Computed values

Co2Pt2Ni3 (R-3m), -3.6% uniaxial strain along [1-100], other dimensions held / PET-OMat-S (machine-learned potential) / energy relative to the unstrained cell 20.93 meV/atom / uniaxial stress, positive in tension -15.62 GPa
tetragonal MgPt4Zn3 (I4/mmm) / LDA (remark: doubtful: it includes the strain energy of another functional's geometry) / energy of formation -0.64 eV per atom
triclinic FeCo2NiPd (P-1), P-1 configuration, 60% heteroatomic pairs / PBEsol / density 9.776 g/cm³ / mean distance to the nearest neighbour 2.451 Å / lattice constant a 4.396 Å / lattice constant b 5.059 Å / lattice constant c 5.671 Å
monoclinic Pb3Te2Br2 (C2/m), (001) in-plane biaxial strain of -0.75% / HSE06 / onset of strong absorption (10 per μm) 2.208 eV / reflectance at 589 nm 37.30 % / refractive index at 589 nm 4.122 / extinction coefficient at 589 nm 0.255 / refractive index at 193 nm 0.872 / extinction coefficient at 193 nm 1.355